First-principles data

transition-state theory with Eckart tunneling on PW6B95-D3(BJ)//ωB97X-D3(BJ) run on gas-phase ligand exchange Rh(Me-amd)(CO)2 + SiH2Cl2 → RhCl(CO)2 + SiH2ClN(C(CH3)(NCH3))(CH3), Me-amd: N,N'-dimethylacetamidinate (remark: not checked against measurements; a lower saddle may exist) finished: log10 of the bimolecular rate constant in cm³/(molecule·s) at 100 °C (high-pressure limit) = -20.1, log10 of the bimolecular rate constant in cm³/(molecule·s) at 200 °C (high-pressure limit) = -19.3, log10 of the bimolecular rate constant in cm³/(molecule·s) at 300 °C (high-pressure limit) = -18.7, log10 of the bimolecular rate constant in cm³/(molecule·s) at 400 °C (high-pressure limit) = -18.3
transition-state theory with Eckart tunneling on r²SCAN-D4//ωB97X-D3(BJ) run on the gas-phase protolysis SiH(CH3)2(NH2) + NH3 → SiH(CH3)(NH2)2 + CH4 (remark: the same calculation in ωB97M-V missed its lab check on rates) finished: log10 of the bimolecular rate constant in cm³/(molecule·s) at 100 °C (high-pressure limit) = -37.6, log10 of the bimolecular rate constant in cm³/(molecule·s) at 200 °C (high-pressure limit) = -32.6, log10 of the bimolecular rate constant in cm³/(molecule·s) at 300 °C (high-pressure limit) = -29.3, log10 of the bimolecular rate constant in cm³/(molecule·s) at 400 °C (high-pressure limit) = -27.0
transition-state theory with Eckart tunneling on PW6B95-D3(BJ)//ωB97X-D3(BJ) run on gas-phase insertion pathway from Pt(CH3)2(CO)2 + SiCl2 to Pt(SiCl2CH3)(CH3)(CO)2 (remark: the same calculation in ωB97M-V missed its lab check on rates; overstated, as the saddle lies below the reactants; may be far slower at low pressure) finished: log10 of the bimolecular rate constant in cm³/(molecule·s) at 100 °C (high-pressure limit) = -13.8, log10 of the bimolecular rate constant in cm³/(molecule·s) at 200 °C (high-pressure limit) = -14.2, log10 of the bimolecular rate constant in cm³/(molecule·s) at 300 °C (high-pressure limit) = -14.4, log10 of the bimolecular rate constant in cm³/(molecule·s) at 400 °C (high-pressure limit) = -14.5
transition-state theory with Eckart tunneling on PW6B95-D3(BJ)//ωB97X-D3(BJ) run on silylation channel of the gas-phase MoOCl3 + SiH2Cl2 reaction leading to MoO(SiHCl2)Cl2 + HCl (remark: not checked against measurements) finished: log10 of the bimolecular rate constant in cm³/(molecule·s) at 100 °C (high-pressure limit) = -30.4, log10 of the bimolecular rate constant in cm³/(molecule·s) at 200 °C (high-pressure limit) = -27.2, log10 of the bimolecular rate constant in cm³/(molecule·s) at 300 °C (high-pressure limit) = -25.1, log10 of the bimolecular rate constant in cm³/(molecule·s) at 400 °C (high-pressure limit) = -23.5
transition-state theory with Eckart tunneling on PW6B95-D3(BJ)//ωB97X-D3(BJ) run on gas-phase ligand exchange Al(CH3CH(CH3)O)(CH3)2 + SiCl(CH3)3 → Al(CH3CH(CH3)O)(CH3)Cl + Si(CH3)4 (remark: not checked against measurements) finished: log10 of the bimolecular rate constant in cm³/(molecule·s) at 100 °C (high-pressure limit) = -27.4, log10 of the bimolecular rate constant in cm³/(molecule·s) at 200 °C (high-pressure limit) = -25.1, log10 of the bimolecular rate constant in cm³/(molecule·s) at 300 °C (high-pressure limit) = -23.6, log10 of the bimolecular rate constant in cm³/(molecule·s) at 400 °C (high-pressure limit) = -22.5
transition-state theory with Eckart tunneling on r²SCAN-D4//ωB97X-D3(BJ) run on gas-phase reaction Ga(C2H5)2(OH) + H2O → Ga(C2H5)(OH)2 + C2H6 (remark: the same calculation in ωB97M-V missed its lab check on rates) finished: log10 of the bimolecular rate constant in cm³/(molecule·s) at 100 °C (high-pressure limit) = -18.4, log10 of the bimolecular rate constant in cm³/(molecule·s) at 200 °C (high-pressure limit) = -17.4, log10 of the bimolecular rate constant in cm³/(molecule·s) at 300 °C (high-pressure limit) = -16.7, log10 of the bimolecular rate constant in cm³/(molecule·s) at 400 °C (high-pressure limit) = -16.2
transition-state theory with Eckart tunneling on CCSD(T)//ωB97X-D3(BJ) run on gas-phase formation of TaBrF4 and BBr2F from TaF5 and BBr3 via ligand exchange (remark: not checked against measurements; part of the path wasn't followed, so the barrier may be higher; overstated, as the saddle lies below the reactants; its basis overbinds saddles with such heavy atoms, so the barrier is probably too low) finished: log10 of the bimolecular rate constant in cm³/(molecule·s) at 100 °C (high-pressure limit) = -13.6, log10 of the bimolecular rate constant in cm³/(molecule·s) at 200 °C (high-pressure limit) = -13.8, log10 of the bimolecular rate constant in cm³/(molecule·s) at 300 °C (high-pressure limit) = -14.0, log10 of the bimolecular rate constant in cm³/(molecule·s) at 400 °C (high-pressure limit) = -14.1
transition-state theory with Eckart tunneling on PW6B95-D3(BJ)//ωB97X-D3(BJ) run on gas-phase protolysis TaH3Cp2 + CH3C(O)OH → TaH2(CH3C(O)O)Cp2 + H2 (remark: the same calculation in ωB97M-V missed its lab check on rates; part of the path wasn't followed, so the barrier may be higher) finished: log10 of the bimolecular rate constant in cm³/(molecule·s) at 100 °C (high-pressure limit) = -26.4, log10 of the bimolecular rate constant in cm³/(molecule·s) at 200 °C (high-pressure limit) = -24.0, log10 of the bimolecular rate constant in cm³/(molecule·s) at 300 °C (high-pressure limit) = -22.4, log10 of the bimolecular rate constant in cm³/(molecule·s) at 400 °C (high-pressure limit) = -21.2